Simulation summary

the Ca-Zn-Cu-In compound Ca₄ZnCu₅In₂ (Amm2) was studied in r²SCAN+D3(BJ), where its N(E) within ~0.4 eV of E_F equals 0.428 states/eV per atom.
Within MVS, B3 Co6 Ge1 Hf3 Si2 (Fmm2) (-0.75% biaxial strain in the (001) plane) is found to have a N(E) within ~0.4 eV of E_F of 0.520 states/eV per atom.
Within LDA, the Mn-Fe-Ga compound MnFeGa (Pnma) is found to have a N(E) within ~0.4 eV of E_F of 0.867 states/eV per atom, a DOS spin polarization near E_F of -2.83 % and a maximum atom-resolved spin moment of 2.659 μB.
Within PBEsol, the strontium palladium lithium arsenide Sr₂PdLiAs₂ (Pmma) is found to have a N(E) within ~0.4 eV of E_F of 0.345 states/eV per atom.